Computed values

rVV10 predicts that ordered Hf₀.₅Zr₀.₅S₀.₇₅Se₁.₂₅ (P3m1) has a volume of 24.8 Å3/atom.

DFT (r2SCAN) gives HfO₄Sn (Cmmm) an average ε∞ of 4.177 and a mean long-wavelength refractive index of 2.044.

SCAN+rVV10 gives Ag₃La₄Pd₂Zn₃ (Fmm2) a ΔHf of -0.54 eV atom⁻¹.

hybrid DFT (HSE06) gives Si3C (P-3m1) (remark: without LO-TO splitting) an ω_max(Γ) of 782 cm⁻¹.